Calculated properties

| Formula | Method | Result |
|---|---|---|
| monolayer α-In2Se3 (tetrahedral In down) on Al(100) | r²SCAN+rVV10 | Wad (unrelaxed) 0.287 J m⁻²; vertical separation dz at the interface 3.41 Å; contact work function 4.36 eV; sheet-induced vacuum level shift 1.31 eV |
| TlBiTe2(01-12)/rhombohedral Al2O3(0001), coincidence cell 2 | r²SCAN+rVV10 with HSE06 band edges | valence-band edge of TlBiTe2 above that of Al2O3 3.85 eV; conduction-band edge of TlBiTe2 above that of Al2O3 -4.15 eV |